DFT results

compound & space group & functional & result \\
\hline
Ca2Pt4AuGa3 & P-4m2 & r2SCAN & electric field gradient Vzz at Ca 2.04 ×10²¹ V/m²; (Vxx − Vyy)/Vzz at the Ca site 0.12; magnitude of the Ca quadrupole coupling constant 2.01 MHz; highest ν_NQR(Ca) 0.431 MHz \\
CaRu2Zn2C & P4/mmm & r2SCAN & electric field gradient Vzz at C 3.93 ×10²¹ V/m²; (Vxx − Vyy)/Vzz at the C site 0.00 \\
NpHfN2Te & P21/m & r2SCAN & electric field gradient Vzz at Hf 30.0 ×10²¹ V/m²; (Vxx − Vyy)/Vzz at the Hf site 0.30; magnitude of the Hf quadrupole coupling constant 2444 MHz; highest ν_NQR(Hf) 519 MHz; electric field gradient Vzz at Te -5.79 ×10²¹ V/m²; (Vxx − Vyy)/Vzz at the Te site 0.56 \\
Sc5Mg2Cu2In & P4/mbm & r2SCAN & electric field gradient Vzz at Mg 0.67 ×10²¹ V/m²; (Vxx − Vyy)/Vzz at the Mg site 0.54; magnitude of the Mg quadrupole coupling constant 3.23 MHz; highest ν_NQR(Mg) 0.921 MHz; electric field gradient Vzz at Cu 2.13 ×10²¹ V/m²; (Vxx − Vyy)/Vzz at the Cu site 0.97 \\
Ca2Ni3 & Immm & r2SCAN & electric field gradient Vzz at Ca -2.71 ×10²¹ V/m²; (Vxx − Vyy)/Vzz at the Ca site 0.56; magnitude of the Ca quadrupole coupling constant 2.68 MHz; highest ν_NQR(Ca) 0.555 MHz \\
K3GdNb2O8 & P-3m1 & r2SCAN & electric field gradient Vzz at Gd -9.35 ×10²¹ V/m²; (Vxx − Vyy)/Vzz at the Gd site 0.00; magnitude of the Gd quadrupole coupling constant 287 MHz; highest ν_NQR(Gd) 144 MHz; electric field gradient Vzz at Nb -6.15 ×10²¹ V/m²; (Vxx − Vyy)/Vzz at the Nb site 0.00 \\
CrRhPt2 & I-4m2 & r2SCAN & electric field gradient Vzz at Cr 0.20 ×10²¹ V/m²; (Vxx − Vyy)/Vzz at the Cr site 0.00; magnitude of the Cr quadrupole coupling constant 0.714 MHz; highest ν_NQR(Cr) 0.357 MHz; electric field gradient Vzz at Rh 1.19 ×10²¹ V/m²; (Vxx − Vyy)/Vzz at the Rh site 0.00 \\
LiVO2F2 & P21/c & r2SCAN & electric field gradient Vzz at Li 0.034 ×10²¹ V/m²; (Vxx − Vyy)/Vzz at the Li site 0.92; magnitude of the Li quadrupole coupling constant 0.033 MHz; highest ν_NQR(Li) 0.018 MHz; electric field gradient Vzz at V -4.13 ×10²¹ V/m²; (Vxx − Vyy)/Vzz at the V site 0.45 \\
CrP4 & C2/c & r2SCAN & electric field gradient Vzz at Cr 7.02 ×10²¹ V/m²; (Vxx − Vyy)/Vzz at the Cr site 0.09; magnitude of the Cr quadrupole coupling constant 25.5 MHz; highest ν_NQR(Cr) 12.7 MHz \\
TiV3Zn2C2 & P3m1 & r2SCAN & electric field gradient Vzz at Ti 3.13 ×10²¹ V/m²; (Vxx − Vyy)/Vzz at the Ti site 0.00; magnitude of the Ti quadrupole coupling constant 18.7 MHz; highest ν_NQR(Ti) 4.01 MHz \\
La4Sn2N & P21/m & r2SCAN & electric field gradient Vzz at N -0.38 ×10²¹ V/m²; (Vxx − Vyy)/Vzz at the N site 0.04; magnitude of the N quadrupole coupling constant 0.188 MHz; highest ν_NQR(N) 0.143 MHz \\
Ag2FeO4 & Fddd & r2SCAN+U & electric field gradient Vzz at Ag 7.41 ×10²¹ V/m²; (Vxx − Vyy)/Vzz at the Ag site 0.17; electric field gradient Vzz at Fe 7.62 ×10²¹ V/m²; (Vxx − Vyy)/Vzz at the Fe site 0.61; electric field gradient Vzz at O -9.95 ×10²¹ V/m²; (Vxx − Vyy)/Vzz at the O site 0.55 \\